Calculated properties

crystal	space group	case	theory	result
Nb	Im-3m	randomly placed interstitial C atoms, 6.0 per 100 lattice sites	DFT (PBEsol)	typical distance from C to the nearest C 4.07 Å; typical distance from C to the nearest Nb 2.05 Å; typical distance from Nb to the nearest Nb 2.77 Å
orthorhombic Si$_2$Zr	Cmcm, orthorhombic	randomly placed C atoms on Si sites, c = 5.9/100 per lattice site, or 9% relative to Si sites only	DFT (PBEsol)	typical distance from C to the nearest C 3.87 Å; typical distance from C to the nearest Zr 2.46 Å; typical distance from C to the nearest Si 2.02 Å; typical distance from Zr to the nearest Zr 3.50 Å; typical distance from Zr to the nearest Si 2.66 Å; typical distance from Si to the nearest Si 2.44 Å